Q: What does PBEsol on HSE06 geometries give for a vacancy on the As sublattice neighboring a Zn atom occupying a Ga lattice site in cubic GaAs (charge +1, spin 1/2, about Cs symmetry, nucleus: As with 4 Ga at 2.45 to 2.46 Å, 6.19 Å from the atom with the most spin) (remark: this charge is never the stable one; the isotropic part lacks core polarization; in a test radical the isotropic part was over 25% off the all-electron value)?
A: The isotropic hyperfine coupling to arsenic-75 is 27.1 MHz and the axial hyperfine interaction parameter b for ⁷⁵As (where A∥ = a + 2b) is 4.31 MHz.